First-principles data

According to DFT-PBE, Tl2MnVCl6 (space group Fm-3m, No. 225) has a magnetic moment of 0.00 Bohr magnetons per atom.
At the hybrid DFT (HSE06) level, Li2LuScO4 (space group P21/m, No. 11) shows a calculated E_gap of 6.00 eV.